Simulation summary

Ti5SiO12 [P1, #1] by rigid-ion Morse (force field) => G_VRH 16.76 GPa, Young's modulus E in the Hill approximation 42.53 GPa, ω_max(Γ) of the simulation cell 982.9 cm-1, VRH Poisson's ratio 0.269, longitudinal wave speed c_L in a polycrystal 4.446 km s⁻¹, polycrystalline shear wave velocity 2.499 km s⁻¹
BaRhSbO6 [P312], S substituting for O, 16.7% S by vdW-DF-cx => net magnetic moment of the simulation cell (spin only) 2 Bohr magnetons, largest on-site spin moment 0.905 Bohr magnetons
TiAuAl intermetallic, slab model of the (11-20) surface, thickness ≈ 9 Å, Cd substituted for the outermost Al by LDA => density of states within about 0.2 eV of the Fermi energy 1.093 states/eV per atom
FeSi-type RuSi [P213, #198] by PBEsol+DMFT => maximum dynamically screened moment of a d shell in the paramagnetic state 0.048 Bohr magnetons, maximum equal-time d-shell moment 1.423 Bohr magnetons
Sr2ZnGa3Al4 intermetallic [P-4m2, #115], gold-on-gallium substitution (4-fold site), 1 of 12 replaced by optB86b-vdW (remark: doubtful: it includes the strain energy of another functional's geometry) => substitution energy E_sub -0.67 eV
iron iridium silicide (Fe3IrSi4) [R3, #146], germanium-on-silicon substitution (next to 6 Fe, 1 Ir and 6 Si), 1 of 16 replaced by HSE06 (remark: doubtful) => substitution energy E_sub 0.68 eV
Sr2RuZnO6 [I4/m], neutral Zn vacancy, 40-atom cell by r²SCAN => average outward relaxation of the first-neighbor shell around the defect 0.099 Å, maximum displacement of a host atom from its unrelaxed position 0.110 Å
InGa3Se3S, neutral Ga-on-In antisite in a sheet, 32-atom cell by r²SCAN => electron affinity χ 3.92 eV
yttrium hafnium nitride (Y2Hf2N3) [C2/m, #12], (001) slab, 16.4-Å-thick slab by r²SCAN => E_surf 1.80 J/m2
potassium sodium palladium sulfide (KNaPdS2) [Cmc21, #36], (010) slab, 16.5-Å-thick slab by HISS => calculated direct gap E_g,dir 2.254 eV
Rh2Ni intermetallic [Pmmn, #59], (010) slab, 9.2-Å-thick slab by PBEsol => density of states within about 0.2 eV of the Fermi energy 1.759 states/eV per atom, electron spin polarization in an energy window around E_F -8.64 %, largest on-site spin moment 0.522 Bohr magnetons
FePt2Ni8 intermetallic [C2/m, #12], (100) slab, 12.3-Å-thick slab by r²SCAN => calculated electronic band gap 0.00 eV
Hf2Ga2Al intermetallic [Fdd2, #43], neutral antisite gallium on the aluminum sublattice, relative to the pure elements, supercell of 30 atoms by HSE06 (remark: doubtful: it includes the strain energy of another functional's geometry) => ΔE_f 0.02 eV
vanadium titanium oxide (V2Ti2O7) [C2/m, #12], (010) slab, 12.8-Å-thick slab by r²SCAN => mean nearest-neighbor separation 1.836 Å, film thickness (nucleus to nucleus) 11.97 Å, shortest interatomic distance d_min 1.781 Å
NbMo4 [I4/m], Ta substituting for Nb, 1 in 5 by r²SCAN => density of states within about 0.4 eV of the Fermi energy 0.504 states/eV per atom
Ni5Ge [Cmmm], (100) surface, 7.1 Å film by PBEsol => work function φ 4.98 eV